Calculated properties

formula & case & theory & remark & result \\
\hline
isolated slab with 3 metal-atom layers built from bulk non-polar Pbcn ZrO$_2$ in the (110) orientation & Miller indices referred to a 5.0 × 5.6 × 5.2 Å cell, clean surface & one-shot HSE06 on r²SCAN+rVV10 orbitals and geometries & not checked against measurements; the Pbcn crystal isn't quite a minimum; it may have no barrier to the lower form; only metastable; the k-mesh can miss a band edge & mean electron affinity χ of the two faces, referenced to the bulk conduction band minimum 1.08 eV \\
ferroelectric orthorhombic (Pca2_1) Hf$_{0.75}$Zr$_{0.25}$O$_2$ with 4.69% uncompensated oxygen vacancies (per O site) & zero stress, single Hf$_{24}$Zr$_8$O$_{61}$ SQS, homogeneous polarization switching via Pbcm, O ions crossing the cation planes & HSE06 on r²SCAN+rVV10 geometries & - & computed band gap (at the transition state) 2.2 eV \\